{"formula": "HfZrPb", "sg": "P4/nmm", "case": "keeping the HfZrSn lattice", "xc": "r²SCAN", "lowest optical phonon at the zone centre (negative if imaginary) [cm⁻¹]": 59.95}
{"formula": "scandium monosilicide", "sg": "Cmcm", "case": "keeping the YSi lattice", "xc": "r²SCAN", "mean distance to the nearest neighbour [Å]": 2.746, "mean distance from the Sc site to its 7 nearest neighbours [Å]": 3.001}
{"formula": "NaRuF6", "sg": "R-3", "xc": "HISS", "remark": "doubtful: it relaxed to a cell whose proportions differ from the given one's by over 8%", "mean electron effective mass [electron masses]": 6.82}
{"formula": "Sr2Au", "sg": "Pnnm", "case": "(010) in-plane biaxial strain of +2.4%", "xc": "OFR2", "density of states within about 0.2 eV of the Fermi level [states/eV per atom]": 0.621, "energy relative to the unstrained cell [meV/atom]": 3.694, "mean in-plane stress, positive in tension [GPa]": 0.629}
{"formula": "Ca3SSe2", "sg": "P-3m1", "xc": "MACE-MPA-0+D3(BJ) (machine-learned potential)", "volume [Å³ per atom]": 25}
{"formula": "KLaSSe", "sg": "R3m", "xc": "PET-OMat-S (machine-learned potential)", "formation energy [eV per atom]": -1.9}
{"formula": "Al8Cu3Ir", "sg": "P422", "xc": "PET-OMAD-S (machine-learned potential)", "formation energy [eV per atom]": -0.3}
{"formula": "ZrMo2N3", "sg": "R32", "xc": "PBEsol", "formation energy [eV per atom]": -0.9}
{"formula": "TaTi3C2N2", "sg": "I4/mmm", "xc": "GFN1-xTB (tight binding)", "remark": "without LO-TO splitting", "highest zone-center phonon frequency [cm⁻¹]": 785}
{"formula": "Bi2OS2", "sg": "P4/nmm", "case": "+6.75% shear strain between [001] and [100]", "xc": "r2SCAN+D3(BJ)", "energy relative to the unstrained cell [meV/atom]": 4.643, "shear stress [GPa]": 1.005}
{"formula": "NaLiCd3O4", "sg": "Cm", "xc": "TASK", "mean electron effective mass [electron masses]": 0.32}
{"formula": "SnZnSe2", "sg": "R3m", "xc": "HSE06+D3(BJ)", "calculated smallest direct gap [eV]": 0.987, "hole mass (harmonic mean over directions) [m_e]": 0.311}
{"formula": "TaMoN", "sg": "P4/nmm", "xc": "SG4", "formation energy [eV per atom]": -0.9}
{"formula": "TiNbV2N4", "sg": "P3m1", "xc": "r²SCAN", "volume [Å³ per atom]": 11}
{"formula": "Hg2Zn4S3Se3", "sg": "P3m1", "xc": "PET-OMAD-S (machine-learned potential)", "volume [Å³ per atom]": 23}
{"formula": "Sc3CuO6", "sg": "P-1", "xc": "r²SCAN", "remark": "without LO-TO splitting", "highest zone-center phonon frequency [cm⁻¹]": 682}
{"formula": "Sr2Pb3GeSb3As", "sg": "Cm", "xc": "B3LYP", "remark": "doubtful: it includes the strain energy of another functional's geometry", "energy of mixing from Sr2Ge4Sb3As and Sr2Pb4Sb3As in the Cm structure [meV/atom]": -0.496}
{"formula": "NbSi3CGe3", "sg": "R3m", "xc": "PET-OMat-S (machine-learned potential)", "lowest optical phonon at the zone centre (negative if imaginary) [cm⁻¹]": 51.45}
{"formula": "ordered W0.5Mo0.5Si1.75Ge0.25", "sg": "I4mm", "xc": "HSE06", "formation energy [eV per atom]": -0.4}
{"formula": "Mg3Cd2ZnTe6", "sg": "P3m1", "xc": "PET-OMat-S+D3(BJ) (machine-learned potential)", "bulk modulus [GPa]": 40}
{"formula": "Zn6S2TeSe3", "sg": "P1", "case": "+1.5% strain along [001], no Poisson relaxation", "xc": "PBEsol", "remark": "doubtful", "mean electronic relative permittivity": 7.362, "long-wavelength refractive index (mean over directions)": 2.713}
{"formula": "CaCu2SiS4", "sg": "I-42m", "case": "-0.8% uniaxial deformation along [100]", "xc": "HSE06", "calculated smallest direct gap [eV]": 3.294, "energy relative to the unstrained cell [meV/atom]": 0.185, "uniaxial stress, positive in tension [GPa]": -0.366}
{"formula": "Ga7P3As3Sb", "sg": "R3m", "xc": "MACE-MPA-0 (machine-learned potential)", "lowest optical phonon at the zone centre (negative if imaginary) [cm⁻¹]": 33.00}
{"formula": "Sc2FeRuIn2", "sg": "Amm2", "xc": "LDA", "formation energy [eV per atom]": -0.3}